Computed values

When Sn on Ga's site next to a vacancy of N in wurtzite GaN (P63mc) (net spin 0 μB at charge +2 and 1 μB at charge +1) is calculated with DD-r2SCAN, the mass-weighted atomic displacement between the relaxed +2 and +1 charge states is 3.08 amu^½ Å and the max. atomic displacement, +2/+1 is 0.19 Å. We ran transition-state theory on optB88-vdW//r2SCAN+rVV10 on the reaction O-H* + Hf(MeCp)2Me2 → O-Hf(MeCp)2Me* + CH4 (Hf(MeCp)2Me2 = dimethylbis(methylcyclopentadienyl)hafnium) at a full inhibitor layer of (dimethylamino)trimethylsilane (bound by SiMe3(NMe2) + H* → SiC3H9* + C2H7N; 2.5 per nm²) on amorphous HfO2 film surface with an areal OH density of 6.7/nm² (1.19 nm² slab cell, gas phase at 10 Pa) (remark: not checked against measurements; a surface atom is drawn up, over an unknown barrier; one patch of a glass that a learned potential made; with estimated vibrations) and found that its E_a for desorption of the gaseous product (Arrhenius, 250 °C) is 0.21 eV and its base-10 logarithm of the product desorption rate constant in s⁻¹ at 250 °C is 10.9. We ran r2SCAN+rVV10 on a Ni-for-Ge substitution (Ni(Ge)) in α-germanium selenide and found that its Bader charge on Ni for defect charge state q = 0 is 0.62 e, its Bader charge on Ni for defect charge state q = -1 is 0.38 e and its Bader charge on Ni for defect charge state q = -2 is 0.05 e. We ran HSE06 (partly with r2SCAN force constants) + T-matrix and Boltzmann transport on an As-for-P substitution (As(P)) in cubic gallium phosphide (with 1 × 10²⁰ cm⁻³ of charge-neutral defects) (remark: the same calculation in r2SCAN missed its lab check) and found that its κ_L reduction at 300 K is 37 % and its 300 K thermal resistivity rise due to defects is 5.2 m K/kW. We ran HSE06 on Tc on Ga's site in InGaZnO4 (P2/m) (with its cations ordered, in its lowest form at each charge) (remark: the supercell may bias an open shell's anisotropy; not checked against measurements) and found that its biaxial strain coefficient of the formation energy, (001) plane, tensile strain positive, charge state q = 0 is -101 meV/% and its formation energy change per unit tensile strain under [100] uniaxial stress, defect charge 0 is 2 meV/%. When one Kr atom in Si28B24N54C8H10 model of amorphous SiBCN with 8 at.% hydrogen is calculated with r2SCAN on r2SCAN+rVV10 geometries (remark: not checked against measurements; the glass is a bond-switching model; in some cells counted from a lower form of the glass), the energy barrier for diffusion along the easiest path through the glass (highest point minus lowest-energy site, median of 5 supercells) is 2.50 eV. When HF adsorbed on the clean Ti(0001) surface (coverage 0.84 per nm², reacted: split into F (on Ti) and H (on Ti), 1 F-H bond opened) is calculated with r2SCAN+rVV10 (remark: the slab's magnetism is unchecked; the slab's magnetism is probably much exaggerated), the shortest bond from adsorbate F to surface Ti is 2.08 Å and the shortest bond from adsorbate H to surface Ti is 1.97 Å. When an O atom (bonded to 2 In and 2 Zn at 1.98 to 2.31 Å) in amorphous InGaZnO_x (In/Ga/Zn molar ratio 1/1/4) (defect-free quenched configuration #3) is calculated with r2SCAN with semicore states (remark: such values missed their lab check; a learned potential made the glass), the ¹⁷O C_Q is 2.27 MHz. When an SnS-type monolayer of GeS (at -2% biaxial strain, relaxed from a polar start) is calculated with r2SCAN (remark: not checked against measurements), the valence band maximum with respect to the top-surface vacuum level is -5.303 eV and the CB edge position vs. top vacuum level is -3.432 eV. When the recoil ejection of Mo from the surface of initially bare Mo(110), then modified (added H: 4.8 per nm²) (kick along the outward normal to the Mo atom, which has 10 Mo-Mo and 2 Mo-H bonds to the surface and lies 1.10 Å below the highest atom, 0.84 nm² cell at 0 K, one trajectory after a recoil of 8.122 eV) is calculated with r2SCAN molecular dynamics, the Mo restoring force (t = 13.99 fs) is 2.84 eV/Å, the Mo restoring force (t = 27.19 fs) is 2.29 eV/Å, the Mo restoring force (t = 42.59 fs) is 2.55 eV/Å, the Mo restoring force (t = 60.19 fs) is 2.41 eV/Å, the Mo restoring force (t = 79.99 fs) is 2.05 eV/Å and the Mo restoring force (t = 106.39 fs) is 1.48 eV/Å. We ran PBE0-D3(BJ)//ωB97X-D3(BJ) on the reaction TeO3(g) → TeO2(g) + O(g) (remark: not checked against measurements) and found that its bond dissociation energy D_0 is 1.76 eV. When the Fe interstitial (Fe(i)) in zinc-blende gallium arsenide (F-43m, #216) (neutral charge state, spin moment 2 μ_B, defect density 1×10²⁰ cm⁻³, within the RTA at 300 K) is calculated with r2SCAN + T-matrix and Boltzmann transport (remark: this method missed its lab check; leaves out scattering by the defect's spin or reorientation), the vibrational frequency below which modes carry 50% of the phonon heat flux is 1.5 THz and the phonon mean-free-path threshold below which 50% of heat conduction occurs is 200 nm. We ran r2SCAN with HSE06 band edges on a La-for-Li substitution (La(Li)) in ferroelectric lithium tantalate (at the chemical-potential limit giving the lowest formation energy, Δμ(La) = -3.24 eV, Δμ(Li) = -1.27 eV (elemental references)) (remark: not checked against measurements) and found that its formation energy E_f of the defect with charge +2 for a Fermi level at the top of the valence band is -6.88 eV and its formation energy (E_F = E_g/2) is -1.44 eV. We ran ωB97M-V/C-PCM//B3LYP-D4 on the SiH(OH)2-GeH3 + HO2⁻ reaction in aqueous solution (Si–Ge bond oxidation, SiGe cluster model) (with 3 extra water molecules treated explicitly, 1 mol L⁻¹ etchant, oxidation via a multistep mechanism) (remark: this method missed its lab check; ωB97M-V's barriers for Ge and SiGe are far above those from measured etch rates) and found that its maximum Gibbs energy rise from the reactants or any minimum to a later transition state at 25 °C is 29.3 kJ/mol and its log10 of the reaction rate per bond in 1/s from the Eyring equation at 25 °C with 1 M etchant is 7.7. We ran r2SCAN on r2SCAN+rVV10 geometries on Re-doped 2H-MoSe2 (P63/mmc, 12.5% of Mo sites substituted, 2.0×10²¹ cm⁻³) (layered bulk, periodic dopants (q = 0), undoped r2SCAN+rVV10 cell, w/o SOC) (remark: not checked against measurements) and found that its shift of the valence band maximum on doping, referenced to the host atomic cores is -0.103 eV, its remaining spectral weight at the top of the valence band is 97 %, its Re character of the VBM is 5.5 %, its CBM energy of the doped crystal relative to the pristine CBM, after alignment at the host cores is -0.108 eV, its conduction-band-edge spectral weight after doping is 81 % and its rhenium character of the conduction band edge is 17 %. When the reaction cyclo[CH2CHCHCHCHCH]* → C6H6* + H* on Mo/N-terminated β-Mo2N(001) is calculated with harmonic transition-state theory on r2SCAN+rVV10//rev-vdW-DF2 (remark: the same calculation in rev-vdW-DF2 missed its lab check on barriers), the log10(k_1/s⁻¹), forward step, T = 200 °C is 11.4, the log10(k_1/s⁻¹), forward step, T = 300 °C is 11.7, the log10(k_1/s⁻¹), forward step, T = 400 °C is 11.9 and the log10 of the backward rate constant in site⁻¹ s⁻¹ at 300 °C and unit coverages is 4.1. When the Fe interstitial (Fe(i)) in cubic diamond (carbon) (q = -2) is calculated with r2SCAN, the Fe–C distance (5th to 6th nearest C atoms) is 1.85 Å, the radial spring constant between iron and the 5th to 6th closest carbon atoms is 19.2 eV/Å², the separation between iron and its 7th closest neighboring carbon atom is 1.87 Å and the k_stretch(Fe–C) for the 7th nearest C is 16.5 eV/Å². We ran r2SCAN+rVV10 on Gd- and Nb-codoped o-ZrO2 (Pca2₁), Gd at 6.25% and Nb at 6.25% of the cation sublattice (no applied stress, one quasirandom Zr28Gd2Nb2O64 supercell, single-domain homogeneous reversal, Pbcm-mediated, O crossing from one side of the cation planes to the other) (remark: 4f levels left out) and found that its volume per cation site at the transition state is 33.34 Å³ and its computed band-gap energy (at the transition state) is 3.70 eV. We ran scalar-relativistic r2SCAN on the isolated neutral Li–Cs diatomic system (for the lowest-energy unrestricted determinant found) and found that its ⟨S^2⟩ at 0.1 Å separation is 0.00, its ⟨S^2⟩ at 0.125 Å separation is 2.01, its ⟨S^2⟩ at 0.15 Å separation is 2.00, its ⟨S^2⟩ at 0.2 Å separation is 2.00, its ⟨S^2⟩ at 0.25 Å separation is 2.00 and its ⟨S^2⟩ at 0.3 Å separation is 2.00. When adsorbed SiF2 on the Ni-terminated (100) surface of δ-Ni2Si (axis convention b < a < c) is calculated with detailed balance with unit sticking on optB88-vdW//rev-vdW-DF2 (remark: the same calculation in rev-vdW-DF2 missed its lab check on binding energies), the base-10 logarithm of the desorption rate constant in s⁻¹ at 200 °C is -5.6, the base-10 logarithm of the desorption rate constant in s⁻¹ at 300 °C is -1.8 and the base-10 logarithm of the desorption rate constant in s⁻¹ at 400 °C is 0.9. When the surface reaction Al(C2H5)2(ads) + CuCl(ads) → Al(C2H5)2Cl(ads) + Cu(ads) on Al-terminated θ-CuAl2(001) is calculated with r2SCAN+rVV10//rev-vdW-DF2 (remark: this method puts whole depositions too far uphill; the surface itself rearranges), the energy change of the surface reaction, each species adsorbed on its own is -0.36 eV. We ran LAK + Landauer transport on the CsCl-type NiAl Σ3 (111)[1-10] symmetric tilt boundary with Cu replacing Al (7.04 solute atoms/nm²) (remark: the same calculation in r2SCAN missed its lab check on pure metals' clean boundaries; the solute hardly binds there; the solute's site lies off the boundary plane; may not be converged) and found that its excess specific resistance relative to the clean boundary is 0.36 fΩ m², its resistance–area product (RA) is 1.08 fΩ m², its average electron reflection coefficient is 53.8 % and its G/A (Landauer) is 0.4987 ×10¹⁵ S/m². We ran r2SCAN+rVV10 on t-ZrO2:Gd (P42/nmc) with 6.25% Gd on the cation sublattice and 1.56% charge-compensating V_O on the O sublattice (coherent with the (001) plane of the polar phase at -2% biaxial strain, in its own most stable orientation, one SQS supercell (Zr30Gd2O63)) and found that its average Born effective charge of Gd is 4.08 e, its average Born effective charge of Zr is 5.44 e and its average Born effective charge of O is -2.72 e. We ran one-shot HSE06 on r2SCAN+rVV10 orbitals and geometries on a freestanding (111)-oriented cubic Fm-3m ZrO2 thin film with a thickness of 5 cation layers (2 H2O(ads) per side per cell, cell area 45 Å²) (remark: the same calculation in r2SCAN+rVV10 missed its lab check; the film left that phase as it relaxed, and what it became depends on the search; the bare film was held to its symmetry) and found that its reaction energy per H2O taken up by the bare film (negative if exothermic) is -1.342 eV. When Ca3Hf2O7 (Ruddlesden-Popper) (Cmc2_1, fully optimized at zero pressure, axes referred to the Ruddlesden-Popper aristotype, a ≤ b) is calculated with r2SCAN+rVV10 (remark: this method missed its lab check), the ω_soft (E ∥ a) is 177 1/cm, the wavenumber of the soft transverse optical phonon polarised along b is 177 1/cm, the c-axis soft-mode frequency is 186 1/cm, the relative contribution of the soft mode to the lattice dielectric constant along a is 0.12, the relative contribution of the soft mode to the lattice dielectric constant along b is 0.12 and the relative contribution of the soft mode to the lattice dielectric constant along c is 0.32. We ran r2SCAN+rVV10//rev-vdW-DF2 on the reaction CH2CCCHCHC* + O* → CHCCCHCHC* + OH* on Rh(211) (remark: not checked against measurements; the slab's lower magnetic state isn't used) and found that its energy change of the surface reaction, each species adsorbed on its own is -0.21 eV. We ran LAK on r2SCAN geometries on Ge:P (Fd-3m, [P] = 6.8×10²⁰ cm⁻³, 1.56% of Ge sites) (periodic neutral impurities, r2SCAN lattice of the undoped host, spin-orbit coupling neglected, conduction band minimum taken at the L point) (remark: the same calculation in HSE06 missed its lab check; the sampled k-points may miss some valleys) and found that its increase in the absorption threshold energy on adding the same number of electrons to the undoped host in jellium is 0.363 eV, its optical effective mass m*_opt of the dopant-free host with as many extra electrons and a uniform neutralizing background is 0.180 m₀ and its unscreened plasma frequency of the undoped host with the same number of electrons in a jellium background is 2.29 eV. When dicobalt hexacarbonyl tert-butylacetylene adsorbed on β-Si3N4(0001) with 6.0 NH2 and 6.0 NH per nm² (coverage 0.67 per nm², intact) is calculated with r2SCAN+rVV10, the net atoms-in-molecules (Bader) charge on the adsorbate is -0.04 e and the vacuum-level change caused by the adsorbate is 0.30 eV. When AlN (wurtzite), Ge content 18.8% of cation sites, compensating cation vacancies 6.25% of cation sites (cell and ions relaxed to zero stress, single Al36Ge9N48 SQS cell) is calculated with LDA, the v_L along c at constant D is 9.57 km/s. We ran DD-PBE0 on HSE06 geometries on a defect pair of Au on a lattice site and Al on a lattice site (Au(Si)–Al(Si)) in diamond cubic silicon (Fd-3m, #227) (charge -1, spin 1/2, about Cs symmetry, nucleus: Si with 4 Si at 2.32 to 2.36 Å, 4.7 Å from the atom with the most spin, mean of 2 alike) and found that its net spin within the atom's Voronoi cell is 0.017 electrons. We ran a collision-limit estimate on r2SCAN-D4//PBE0-D3(BJ) on the gas-phase reaction Zr(NMe2)(OMe)3 → Zr(NMe2)(OMe)2 + OMe (remark: not checked against measurements) and found that its log10 k_∞ (s⁻¹), upper bound, 200 °C is -29.8, its log10 k_∞ (s⁻¹), upper bound, 300 °C is -21.3 and its log10 k_∞ (s⁻¹), upper bound, 400 °C is -15.3. We ran ωB97M-V/SMD//B3LYP-D4 on the aqueous cleavage of the Si-O bond of Si(OSiH3)2F-OSiH3 (a cluster model of SiO2) by HCl (3 further explicit waters, etchant at 1 mol/L, its parts already together, associative path) (remark: this method missed its lab check) and found that its maximum Gibbs energy rise from the reactants or any minimum to a later transition state at 25 °C is 87.9 kJ/mol and its decadic logarithm of the Eyring–Polanyi rate per bond in s⁻¹ at 25 °C with the pre-formed etchant complex at 1 mol dm⁻³ is -2.6.